Simulation summary

| crystal | space group | theory | result |
|---|---|---|---|
| orthorhombic Cu2S2SnTe2Zn | No. 42 | r2SCAN | largest normal-mode wavenumber at the simulation cell's Brillouin-zone center 287.6 cm⁻¹ |
| chalcopyrite magnesium silicon diphosphide | No. 122 | r2SCAN+D3(BJ)-ATM | largest normal-mode wavenumber at the simulation cell's Brillouin-zone center 487.6 cm⁻¹ |
| MgCd2Se3 | Cc | HSE06 | largest normal-mode wavenumber at the simulation cell's Brillouin-zone center 283.2 cm⁻¹; ΔH_mix relative to CdSe (F-43m) and MgSe (F-43m) 1.300 meV atom⁻¹ |
| monoclinic ordered Cd0.25Hg0.75Se | No. 8 | Stillinger-Weber (force field) | largest normal-mode wavenumber at the simulation cell's Brillouin-zone center 238.9 cm⁻¹; ΔH_mix relative to CdSe (P63mc) and HgSe (P63mc) 0.083 meV atom⁻¹ |
| tetragonal ordered CsBa0.5Sr0.5Cl3 | No. 83 | r2SCAN | largest normal-mode wavenumber at the simulation cell's Brillouin-zone center 229.4 cm⁻¹ |
| Cs3KI4 | Cmmm | r2SCAN | largest normal-mode wavenumber at the simulation cell's Brillouin-zone center 89.08 cm⁻¹ |
| Ba2AlTaO6 | Fm-3m | r2SCAN | largest normal-mode wavenumber at the simulation cell's Brillouin-zone center 784.4 cm⁻¹ |
| orthorhombic cesium rubidium silver fluoride Cs2RbAgF4 | No. 71 | PET-MAD-S 1.6 (machine-learned potential) | largest normal-mode wavenumber at the simulation cell's Brillouin-zone center 300.4 cm⁻¹ |